Simulation summary

Ru(0001) whose terrace holds 1.0 I atoms per nm², etch step *Ru + *I → RuI(g) (the Ru is an adatom, and takes I from the terrace), 1.01 nm² cell by rev-vdW-DF2//r2SCAN+rVV10 (remark: not checked against measurements; its electronic state is in doubt) => ΔE_rxn (to adsorbed products) 0.42 eV
reaction HCHO* → HCO* + H* on Rh(111) precovered with 1.3 hfac per nm², 1.57 nm² cell, hfac: hexafluoroacetylacetonate by optB88-vdW//rev-vdW-DF2 (remark: not checked against measurements) => ΔE_r (each adsorbed species calculated separately) -0.38 eV
otherwise unpassivated InP(110) surface, reaction H* + H* → H2(g) (recombinative desorption) at two bonded surface atoms (In-H and P-H), 1.47 nm² cell by rev-vdW-DF2//r2SCAN+rVV10 (remark: not checked against measurements) => reaction energy including product desorption 0.16 eV, reaction energy with products still adsorbed 0.09 eV, desorption energy E_des (gaseous product) 0.07 eV
step AlCl2* + CuI* → AlCl2I* + Cu* on the η2-CuAl(001) surface terminated by Al/Cu (setting b < c < a) by r2SCAN+rVV10//rev-vdW-DF2 (remark: this method puts whole depositions too far uphill) => ΔE_r (each adsorbed species calculated separately) 0.44 eV
reaction NH* → H* + N* on Al/Cu-terminated θ-CuAl2(101) by optB88-vdW//rev-vdW-DF2 (remark: not checked against measurements; the surface itself rearranges) => ΔE_r (each adsorbed species calculated separately) -0.08 eV
CH3O(ads) → CH3(ads) + O(ads) on Al-terminated Ni2Al3(10-11) by optB88-vdW//rev-vdW-DF2 (remark: not checked against measurements) => ΔE_r (each adsorbed species calculated separately) -1.63 eV
the reaction Co(CO)2* → Co(CO)* + CO* on Al/Co-terminated CoAl(110) precovered with 5.5 AlCl per nm², 0.91 nm² cell by optB88-vdW//rev-vdW-DF2 (remark: this method puts whole depositions too far uphill; the layer rearranges into a higher form than its reference, and a lower one may exist) => ΔE_r (each adsorbed species calculated separately) -0.28 eV
Ir(cyclo[CH2CHCHCHCHCH])(methylcyclopentadienyl)* → Ir(methylcyclopentadienyl)* + cyclo[CH2CHCHCHCHCH]* on the Ir(100) surface by RPBE//rev-vdW-DF2 (remark: this method puts whole depositions too far uphill; a bond is so stretched that an adsorbate may be little more than its pieces; an adsorbate's ring lies on the surface, and has nearly left its metal) => ΔE_r (each adsorbed species calculated separately) -1.75 eV